Computed values

PET-OMAD-S (machine-learned potential) gives ZnIn2Te4 (space group I-4) (-1% biaxial strain in the (001) plane) an E(ε) − E(0) of 0.843 meV/atom and an average in-plane stress (tensile positive) of -0.433 GPa. PBE+D3(BJ) predicts that monoclinic CaCdBr4 (space group P2/m, No. 10) (uniaxial strain ∥ [001]: -1.5%) has an E(ε) − E(0) of 0.685 meV/atom and a uniaxial stress σ (positive in tension) of -0.480 GPa. PET-OMAD-S (machine-learned potential) predicts that hollandite KIr4O8 (space group I4/m, No. 87) (-3% (001) biaxial strain, out-of-plane dimension fixed) has an E(ε) − E(0) of 15.49 meV/atom and an average in-plane stress (tensile positive) of -7.269 GPa. GGA-PBE gives rhombohedral LiBiO3 (space group R-3c, No. 167) ((0001) biaxial strain, ε = +2%) an E(ε) − E(0) of 5.401 meV/atom and an average in-plane stress (tensile positive) of 3.595 GPa. SevenNet-l3i5 (machine-learned potential) gives monoclinic ordered In0.25Ga0.25Al0.5N (space group Cm, No. 8) (uniaxial strain ∥ [010]: +1.2%) an E(ε) − E(0) of 1.255 meV/atom and a uniaxial stress σ (positive in tension) of 2.749 GPa. GGA-PBEsol predicts that orthorhombic TiIr3O8 (space group Cmmm, No. 65) (uniaxial strain ∥ [001]: -1%) has an E(ε) − E(0) of 1.152 meV/atom and a uniaxial stress σ (positive in tension) of -3.394 GPa. MACE-MPA-0 (machine-learned potential) gives tetragonal TiNiCuAl (space group P4mm, No. 99) (+2.4% (001) biaxial strain, out-of-plane dimension fixed) an E(ε) − E(0) of 12.64 meV/atom and an average in-plane stress (tensile positive) of 5.994 GPa. MACE-MPA-0 (machine-learned potential) gives tetragonal Pt2CuAl (space group P4/mmm, No. 123) (uniaxial strain ∥ [001]: +2.4%) an E(ε) − E(0) of 3.218 meV/atom and a uniaxial stress σ (positive in tension) of 3.094 GPa. rigid-ion Morse (force field) gives zircon-type ZrSiO4 (uniaxial strain ∥ [110]: -3%) an E(ε) − E(0) of 6.309 meV/atom and a uniaxial stress σ (positive in tension) of -6.035 GPa. GGA-PBE predicts that rhombohedral Pb2BiTaO6 (space group R-3, No. 148) (uniaxial strain ∥ [11-20]: -1%) has an E(ε) − E(0) of 0.526 meV/atom and a uniaxial stress σ (positive in tension) of -0.985 GPa. GGA-PBEsol gives tetragonal NbP (space group I41md, No. 109) (-3% (001) biaxial strain, out-of-plane dimension fixed) an E(ε) − E(0) of 48.64 meV/atom and an average in-plane stress (tensile positive) of -17.73 GPa. GGA-PBEsol predicts that Zn7S4Se3 (space group R3m) (+0.75% biaxial strain in the (0001) plane) has an E(ε) − E(0) of 0.870 meV/atom and an average in-plane stress (tensile positive) of 1.012 GPa. PET-OMat-S+D3(BJ) (machine-learned potential) gives trigonal ordered VSnS3.5Se0.5 (space group P3m1, No. 156) (uniaxial strain ∥ [11-20]: +2%) an E(ε) − E(0) of 2.423 meV/atom and a uniaxial stress σ (positive in tension) of 1.852 GPa. SevenNet-l3i5 (machine-learned potential) predicts that alpha-NiS (space group P63/mmc) (+1% uniaxial strain along [1-100]) has an E(ε) − E(0) of 0.165 meV/atom and a uniaxial stress σ (positive in tension) of 0.377 GPa. PET-MAD-S 1.6+D3(BJ) (machine-learned potential) predicts that In3Ga2Sb5 (space group Cm) (-1.2% uniaxial strain along [100]) has an E(ε) − E(0) of 1.056 meV/atom and a uniaxial stress σ (positive in tension) of -0.883 GPa. PET-OMat-S (machine-learned potential) gives 27R-SiC (space group R3m, No. 160) (ε = -2.4% along [1-100], all other strain components zero) an E(ε) − E(0) of 9.301 meV/atom and a uniaxial stress σ (positive in tension) of -12.09 GPa. rigid-ion Morse (force field) gives tetragonal Ba3SnTi2O9 (space group P4/mmm, No. 123) ((100) biaxial strain, ε = -0.5%) an E(ε) − E(0) of 0.519 meV/atom and an average in-plane stress (tensile positive) of -1.268 GPa. PET-OMat-S (machine-learned potential) predicts that monoclinic Al2GeSiO7 (space group Cm, No. 8) ((001) biaxial strain, ε = -2.25%) has an E(ε) − E(0) of 8.897 meV/atom and an average in-plane stress (tensile positive) of -6.117 GPa. GGA-PBEsol gives rhombohedral ordered InP0.6As0.4 (space group R3m, No. 160) ((0001) biaxial strain, ε = +1.2%) an E(ε) − E(0) of 2.950 meV/atom and an average in-plane stress (tensile positive) of 1.471 GPa. SevenNet-l3i5 (machine-learned potential) gives orthorhombic PbSnSSe (space group Pmm2, No. 25) (shear strain of +1.5% between the [010] and [100] directions) an E(ε) − E(0) of 0.227 meV/atom and a shear stress of 0.174 GPa. GFN1-xTB (tight binding) gives orthorhombic Si8CGe7 (space group Amm2, No. 38) (uniaxial strain ∥ [100]: +1%) an E(ε) − E(0) of 0.723 meV/atom and a uniaxial stress σ (positive in tension) of 1.082 GPa. DFT-LDA gives cubic perovskite LaAlO3 ((001) biaxial strain, ε = +1.5%) an E(ε) − E(0) of 5.880 meV/atom and an average in-plane stress (tensile positive) of 6.016 GPa. MACE-MPA-0 (machine-learned potential) predicts that monoclinic Ca2Mg4AsBi3 (space group Cm, No. 8) (uniaxial strain ∥ [001]: +2.4%) has an E(ε) − E(0) of 2.661 meV/atom and a uniaxial stress σ (positive in tension) of 1.240 GPa. GGA-PBE gives HfZrO4 (space group P21/m) (+2.25% shear strain between [001] and [010]) an E(ε) − E(0) of 1.027 meV/atom and a shear stress of 1.286 GPa. Tersoff (force field) predicts that SiGe (space group Cc) (-1% biaxial strain in the (010) plane) has an E(ε) − E(0) of 2.601 meV/atom and an average in-plane stress (tensile positive) of -1.970 GPa. GGA-PBEsol gives cubic perovskite SrNbO3 (space group Pm-3m, No. 221) ((001) biaxial strain, ε = -1.2%) (remark: doubtful) an E(ε) − E(0) of 4.499 meV/atom. PET-OMat-S (machine-learned potential) predicts that Mn6IrPt (space group P-6m2) (+1.5% biaxial strain in the (0001) plane) has an E(ε) − E(0) of 5.744 meV/atom and an average in-plane stress (tensile positive) of 4.841 GPa. PET-OMAD-S (machine-learned potential) gives a sheet of WMoO6 (-1.2% biaxial strain in its plane) an E(ε) − E(0) of 4.704 meV/atom and an average in-plane stress σ2D (+ tensile, − compressive) of -3.605 N/m. GGA-PBE predicts that rhombohedral ScInO3 (space group R3c, No. 161) ((0001) biaxial strain, ε = -3%) has an E(ε) − E(0) of 22.85 meV/atom and an average in-plane stress (tensile positive) of -9.884 GPa. PBE+D3(BJ) predicts that monoclinic ZrSnS4 (space group P2/m, No. 10) (uniaxial strain ∥ [001]: -1%) has an E(ε) − E(0) of 0.559 meV/atom and a uniaxial stress σ (positive in tension) of -0.836 GPa. DFT-LDA predicts that trigonal Ge2Sc2Te5 (space group P-3m1, No. 164) (+2% (0001) biaxial strain, out-of-plane dimension fixed) has an E(ε) − E(0) of 6.667 meV/atom and an average in-plane stress (tensile positive) of 1.990 GPa. GGA-PBE predicts that sinoite (Si2N2O) ((001) biaxial strain, ε = -1%) has an E(ε) − E(0) of 2.020 meV/atom and an average in-plane stress (tensile positive) of -2.687 GPa.